According to r²SCAN, V₈MoRu₂ (C2/m) has a resistivity × MFP, worst axis of 11.7 ×10⁻¹⁶ Ω m².
At the r2SCAN+U+rVV10 level, Cu3Mg(OH)6Cl2 (P-3m1) shows a magnitude of e²qQ/h at the Cl site of 7.74 MHz and a frequency of the uppermost Cl NQR line of 3.87 MHz.
At the r²SCAN level, LaInSnGe (Pmmm) shows a magnitude of e²qQ/h at the Ge site of 68.2 MHz and a frequency of the uppermost Ge NQR line of 11.3 MHz.
According to r²SCAN, Y₆PN₂S₂ (C2/m) has a S 3p PDOS per atom integrated over occupied states of 4.6 and an occupied S 3p band centre relative to E_F of -5.12 eV.
At the r²SCAN level, SrLa₂Co (R-3m) shows a La 5d PDOS per atom integrated over occupied states of 2.3, an occupied La 5d band centre relative to E_F of -1.57 eV, a La 4f PDOS per atom integrated over occupied states of 0.2, an occupied La 4f band centre relative to E_F of -1.37 eV, a Co 3d PDOS per atom integrated over occupied states of 8.0 and an occupied Co 3d band centre relative to E_F of -1.55 eV.
At the HSE level, RuP₃O₉ (C2/c) shows a calculated energy band gap of 2.6 eV.
At the r²SCAN level, Mg2InGa5 (Pbam) shows a Fermi-level density of states of 0.32 per eV per atom.
At the r2SCAN shifted to the HSE06 gap level, SrBe₆ON₄ (C2/c) shows a long-wavelength refractive index of 2.00, an ε_∞ of 4.01, a n at 589 nm of 2.03, a Δn(λ → ∞) of 0.041, a Δn at 589 nm of 0.046 and an Abbe number of 47.
According to r2SCAN+rVV10, RbLuMnTe3 (Cmcm) has a magnitude of e²qQ/h at the Lu site of 619 MHz, a frequency of the uppermost Lu NQR line of 133 MHz, an electric field gradient (EFG) V_zz at manganese nuclei of -2.25 ×10²¹ V/m², a manganese electric field gradient (EFG) asymmetry parameter of 0.41, a magnitude of e²qQ/h at the Mn site of 17.9 MHz and a frequency of the uppermost Mn NQR line of 5.22 MHz.
At the r²SCAN level, Mg₂Rh₂AgZn₅ (P4/mbm) shows a shortest Rh–Zn bond length of 2.53 Å, a shortest Mg–Rh bond length of 2.60 Å and a shortest Ag–Zn bond length of 2.77 Å.
According to r²SCAN, La2Ni3Si2 (C2/m) has a C_abs/V of a small sphere in water (400–700 nm) of 17 μm²/μm³ and a C_abs/V of a small sphere in water (700–1350 nm) of 5.7 μm²/μm³.
At the r²SCAN level, Mg2Pd3Sn2 (R3m) shows a lightness in the CIE L*a*b* color space of 82, an a* value of 4, a color parameter b* of 40 and a CIELAB chroma of 41.
At the r²SCAN level, Ag2Au4Ga (Cmmm) shows a spectral reflectance R(λ) at 450 nm of 60 %, a spectral reflectance R(λ) at 550 nm of 66 %, a spectral reflectance R(λ) at 633 nm of 67 % and a spectral reflectance R(λ) at 650 nm of 71 %.
At the r²SCAN level, ZrCo₂SiB (I4mm) shows an electric field gradient (EFG) V_zz at zirconium nuclei of -3.62 ×10²¹ V/m², a zirconium electric field gradient (EFG) asymmetry parameter of 0.00, a magnitude of e²qQ/h at the Zr site of 15.4 MHz, a frequency of the uppermost Zr NQR line of 4.63 MHz, an electric field gradient (EFG) V_zz at cobalt nuclei of -0.84 ×10²¹ V/m² and a cobalt electric field gradient (EFG) asymmetry parameter of 0.92.
At the r2SCAN shifted to the HSE06 gap level, SrCrO4 (I41/a) shows a long-wavelength refractive index of 2.08, an ε_∞ of 4.31, a n at 589 nm of 2.16, a Δn(λ → ∞) of 0.044, a Δn at 589 nm of 0.046 and an Abbe number of 17. Experimentally, SrCrO4 (P21/c) has a refractive index of 2.01.
At the r²SCAN level, Ti₃CoAl₃Si₂ (P-62m) shows a shortest Co–Al bond length of 2.41 Å, a shortest Al–Si bond length of 2.48 Å and a shortest Ti–Co bond length of 2.59 Å.
At the r2SCAN+rVV10 level, C₂₂H₁₀F₆ (P2₁/c) shows a calculated energy band gap of 2.6 eV.
According to r²SCAN, FePd₃ (P6₃/mmc) has an iron 3d density of states at the Fermi energy per eV per iron atom of 0.17 and a palladium 4d density of states at the Fermi energy per eV per palladium atom of 0.42.
At the r2SCAN+U level, Pb₂Cu₃B₄O₁₁ (P2/c) shows an absolute difference between majority- and minority-spin VBM energies of 0.00 eV and a width of the fully spin-polarized energy window above the CBM of 0.24 eV.
At the r²SCAN level, La₂Rh₄GaGe₃ (P-4m2) shows an electric field gradient (EFG) V_zz at lanthanum nuclei of 3.50 ×10²¹ V/m², a lanthanum electric field gradient (EFG) asymmetry parameter of 0.22, a magnitude of e²qQ/h at the La site of 17.4 MHz, a frequency of the uppermost La NQR line of 3.72 MHz, an electric field gradient (EFG) V_zz at gallium nuclei of -2.70 ×10²¹ V/m² and a gallium electric field gradient (EFG) asymmetry parameter of 0.00.
According to r2SCAN+rVV10 shifted to the HSE06 gap, BiI₂Cl (C2/m) has a n at 589 nm along the indicatrix axis 49° from the crystallographic c axis of 2.45, a refractive index for 589 nm light polarised parallel to the b-axis of 2.50 and a principal refractive index at 589 nm (30° from a) of 2.81.
At the r²SCAN level, La₂Ni₇Al₁₂ (P-6) shows an interband contribution to ε_2 at 0.5 eV of 64, an interband contribution to ε_2 at 0.75 eV of 53, an interband contribution to ε_2 at 1 eV of 36, an interband contribution to ε_2 at 1.25 eV of 25, an interband contribution to ε_2 at 1.5 eV of 24 and an interband contribution to ε_2 at 2 eV of 20.
According to r²SCAN, Na₂Sc₂RuO₆ (C2/m) has an electron effective mass along a direction 8° from [100] of 12 m₀, an effective electron mass in the b direction of 23 m₀ and an effective electron mass at 8° to the ab-plane normal of 37 m₀.
At the r2SCAN+U level, BaHgNiF6 (P-31c) shows an average Bader volume of Ba of 26.6 Å3, an average Bader volume of Hg of 19.0 Å3, an average Bader volume of Ni of 8.7 Å3 and an average Bader volume of F of 16.2 Å3.
At the r2SCAN+rVV10 level, PtC10N2H10Cl2 (P-1) shows a cohesive energy with SOC of 4.85 eV atom⁻¹.
At the r²SCAN level, Ca₃Al₂Ge₂ (C2/m) shows a mean imaginary part of the interband dielectric function from 800 to 2500 nm of 13.
According to r2SCAN+rVV10, the 237Np Mössbauer spectrum of RaNpS3 (Pnma) has an isomer shift at Np nuclei (NpAl₂ standard) of -5 mm/s.
According to r²SCAN, PrPdIn (P-62m) has a shortest Pd–In bond length of 2.80 Å and a shortest Pr–Pd bond length of 3.10 Å.
According to r²SCAN, Zr₅Fe (C2/m) has an elastic modulus c11 of 162 GPa, an elastic modulus c12 of 64.7 GPa, an elastic modulus c13 of 62.2 GPa, an elastic modulus c22 of 170 GPa, an elastic modulus c23 of 71.1 GPa and an elastic modulus c33 of 146 GPa.
According to r2SCAN + spin-orbit coupling, RaPb(BO₃)₂ (R-3) has an E_g (r2SCAN+SOC) of 2.42 eV.
According to r²SCAN, CaYPd₅P₂ (P4/mmm) has an average Bader volume of Ca of 11.7 Å3, an average Bader volume of Y of 14.4 Å3, an average Bader volume of Pd of 18.6 Å3 and an average Bader volume of P of 15.5 Å3.
According to r2SCAN shifted to the HSE06 gap, TlPd₂S₃ (P-3m1) has an ordinary index n_o at 589 nm (E ⊥ c) of 3.73 and a refractive index n_c at 589 nm of 2.81.